DFT results

Compound	Symmetry	Functional	Result	lab value
Mn2PdNi3	P2/m	DFT (PBEsol)	theoretical density 9.018 g/cc; average nearest-neighbour interatomic distance 2.463 Å; a 4.243 Å; cell length b 2.753 Å; c 6.262 Å; β (conventional cell) 98.87 °	-
Sr2Cu2SiGe5	Amm2	r2SCAN meta-GGA	theoretical density 5.880 g/cc; average nearest-neighbour interatomic distance 2.618 Å; a 6.249 Å; cell length b 6.294 Å; c 9.960 Å; mean bond length between the Cu site and its 5 nearest neighbours 2.483 Å	-
tetragonal indium antimonide (InSb)	No. 136	r2SCAN meta-GGA	theoretical density 5.279 g/cc; average nearest-neighbour interatomic distance 2.824 Å; a 8.005 Å; c 4.645 Å; mean bond length between the In site and its 4 nearest neighbours 2.845 Å	InSb (F-43m): density 5.76 g/cm³ (single crystal)
tetragonal CoMnN2	No. 122	r2SCAN meta-GGA	theoretical density 6.246 g/cc; average nearest-neighbour interatomic distance 1.817 Å; a 4.218 Å; c 8.479 Å; mean bond length between the Co site and its 4 nearest neighbours 1.857 Å	-
tetragonal PdPt2Si2	No. 127	r2SCAN meta-GGA	theoretical density 12.75 g/cc; average nearest-neighbour interatomic distance 2.532 Å; a 6.864 Å; c 3.056 Å; mean bond length between the Pt site and its 13 nearest neighbours 2.788 Å	-
monoclinic Zn4Ru2Y3	No. 12	r2SCAN meta-GGA	theoretical density 6.938 g/cc; average nearest-neighbour interatomic distance 2.665 Å; a 10.85 Å; cell length b 4.134 Å; c 8.607 Å; β (conventional cell) 115.1 °	-
orthorhombic ordered Ta0.875Nb0.125	No. 47	r2SCAN meta-GGA	theoretical density 15.60 g/cc; average nearest-neighbour interatomic distance 2.851 Å; a 3.297 Å; cell length b 4.687 Å; c 9.363 Å; mean bond length between the Nb site and its 8 nearest neighbours 2.856 Å	-
hexagonal platinum monogermanide (PtGe)	No. 187	DFT (PBEsol)	theoretical density 12.20 g/cc; average nearest-neighbour interatomic distance 2.409 Å; a 3.209 Å; c 8.176 Å; mean bond length between the Pt site and its 4 nearest neighbours 2.460 Å	-
orthorhombic Pb2GaLa6	No. 38	r2SCAN meta-GGA	theoretical density 7.402 g/cc; average nearest-neighbour interatomic distance 3.269 Å; a 4.923 Å; cell length b 14.42 Å; c 8.327 Å; mean bond length between the Ga site and its 8 nearest neighbours 3.165 Å	-
tetragonal Ga2IrFeLa	No. 119	r2SCAN meta-GGA	theoretical density 9.373 g/cc; average nearest-neighbour interatomic distance 2.635 Å; a 4.094 Å; c 11.13 Å; mean bond length between the Ga site and its 4 nearest neighbours 2.495 Å	-
Nb3Al4	I4/mmm	r2SCAN meta-GGA	theoretical density 5.447 g/cc; average nearest-neighbour interatomic distance 2.755 Å; a 3.292 Å; c 21.76 Å; mean bond length between the Nb site and its 14 nearest neighbours 2.979 Å	-
SnSi4	I41/amd	r2SCAN meta-GGA	theoretical density 3.374 g/cc; average nearest-neighbour interatomic distance 2.420 Å; a 3.997 Å; c 28.48 Å; mean bond length between the Sn site and its 4 nearest neighbours 2.555 Å	-
tetragonal CuPdTa4	No. 123	r2SCAN meta-GGA	theoretical density 15.05 g/cc; average nearest-neighbour interatomic distance 2.789 Å; a 2.794 Å; c 12.63 Å; mean bond length between the Ta site and its 13 nearest neighbours 2.960 Å	-
trigonal PbB2F8	No. 164	r2SCAN+rVV10	theoretical density 4.590 g/cc; average nearest-neighbour interatomic distance 1.497 Å; a 5.860 Å; c 4.633 Å; mean bond length between the Pb site and its 6 nearest neighbours 2.461 Å	-
orthorhombic AgCu3O4	No. 47	r2SCAN meta-GGA	theoretical density 6.482 g/cc; average nearest-neighbour interatomic distance 1.942 Å; a 3.079 Å; cell length b 5.312 Å; c 5.677 Å	-
B3Al4As6P	Imm2	r2SCAN meta-GGA	theoretical density 4.003 g/cc; average nearest-neighbour interatomic distance 2.253 Å; a 3.678 Å; cell length b 3.688 Å; c 37.96 Å; mean bond length between the P site and its 2 nearest neighbours 2.123 Å	-
tetragonal KLiSO4	No. 82	DFT (PBEsol)	theoretical density 2.141 g/cc; average nearest-neighbour interatomic distance 1.726 Å; a 5.396 Å; c 7.571 Å; mean bond length between the K site and its 4 nearest neighbours 2.721 Å	KLiSO4 (P63): density 2.393 g/cm³ (293 K)
trigonal ZnCd2Se2Te	No. 156	r2SCAN meta-GGA	theoretical density 5.538 g/cc; average nearest-neighbour interatomic distance 2.587 Å; a 4.334 Å; c 10.61 Å; mean bond length between the Zn site and its 4 nearest neighbours 2.601 Å	-
orthorhombic NbAu3Te4	No. 44	r2SCAN meta-GGA	theoretical density 8.684 g/cc; average nearest-neighbour interatomic distance 2.706 Å; a 8.589 Å; cell length b 8.741 Å; c 12.17 Å	-
monoclinic Y3Li2NaS6	No. 12	r2SCAN meta-GGA	theoretical density 3.232 g/cc; average nearest-neighbour interatomic distance 2.735 Å; a 6.818 Å; cell length b 11.81 Å; c 6.724 Å; β (conventional cell) 109.7 °	-
hexagonal ordered Mo0.75W0.25Se2	No. 187	r2SCAN+D3(BJ)	theoretical density 7.395 g/cc; average nearest-neighbour interatomic distance 2.528 Å; a 3.306 Å; c 26.18 Å; mean bond length between the W site and its 6 nearest neighbours 2.531 Å	-
AgIn2LaBi2	P-3m1	DFT (PBEsol)	theoretical density 9.255 g/cc; average nearest-neighbour interatomic distance 3.161 Å; a 5.221 Å; c 6.797 Å; mean bond length between the In site and its 7 nearest neighbours 3.214 Å	-
tetragonal PtCo2W	No. 123	r2SCAN meta-GGA	theoretical density 16.27 g/cc; average nearest-neighbour interatomic distance 2.589 Å; a 3.792 Å; c 3.528 Å; mean bond length between the W site and its 12 nearest neighbours 2.620 Å	-
CoIrSi	P63/mmc	DFT (PBEsol)	theoretical density 13.03 g/cc; average nearest-neighbour interatomic distance 2.392 Å; a 3.935 Å; c 5.307 Å; mean bond length between the Ir site and its 14 nearest neighbours 2.634 Å	-
C10H8BrP3O2	P21/m	r2SCAN+D3(BJ)	theoretical density 1.706 g/cc; average nearest-neighbour interatomic distance 1.274 Å; a 7.781 Å; c 11.88 Å; β (conventional cell) 100.9 °; first-shell ⟨d⟩ at the P site 1.669 Å	-
monoclinic In3Al5Cu4Cr2	No. 5	DFT (PBEsol)	theoretical density 6.119 g/cc; average nearest-neighbour interatomic distance 2.552 Å; a 6.065 Å; cell length b 12.39 Å; c 6.050 Å; β (conventional cell) 90.69 °	-
orthorhombic MnCoY	No. 51	DFT (PBEsol)	theoretical density 6.670 g/cc; average nearest-neighbour interatomic distance 2.410 Å; a 3.658 Å; cell length b 4.210 Å; c 6.555 Å; mean bond length between the Co site and its 3 nearest neighbours 2.170 Å	-
trigonal MoV3N2	No. 156	r2SCAN meta-GGA	theoretical density 7.018 g/cc; average nearest-neighbour interatomic distance 2.009 Å; a 2.901 Å; c 8.983 Å; mean bond length between the V site and its 3 nearest neighbours 1.989 Å	-
tetragonal Ga3AgSr	No. 107	DFT (PBEsol)	theoretical density 6.446 g/cc; average nearest-neighbour interatomic distance 2.739 Å; a 4.313 Å; c 11.21 Å; mean bond length between the Sr site and its 16 nearest neighbours 3.423 Å	-
CaS2C2O6Br6	R-3	rev-vdW-DF2	theoretical density 3.399 g/cc; average nearest-neighbour interatomic distance 1.735 Å; a 5.917 Å; c 34.01 Å; first-shell ⟨d⟩ at the Br site 1.948 Å	-
monoclinic BiLaSrBaO6	No. 8	HSE06 hybrid DFT	theoretical density 6.770 g/cc; average nearest-neighbour interatomic distance 2.227 Å; a 10.53 Å; cell length b 6.149 Å; c 6.164 Å; β (conventional cell) 124.7 °	-
tetragonal Al5Rh	No. 123	r2SCAN meta-GGA	theoretical density 4.337 g/cc; average nearest-neighbour interatomic distance 2.702 Å; a 2.847 Å; c 11.23 Å; mean bond length between the Rh site and its 12 nearest neighbours 2.663 Å	-